First-principles data

Calculations on a-Fe-B-Si (22 at.% B and 5 at.% Si, balance Fe) with r2SCAN (remark: a learned potential made the glass) yield a specific heat capacity in the harmonic approximation at 500 K of 0.523 J/(g K) and a specific heat capacity in the harmonic approximation at 600 K of 0.534 J/(g K).
With r2SCAN, we obtain for a-Cu-P-Ti (23 at.% P and 13 at.% Ti, balance Cu) (remark: a learned potential made the glass; the alloy has partly unmixed) a mass per unit volume of 6.89 g/cm³.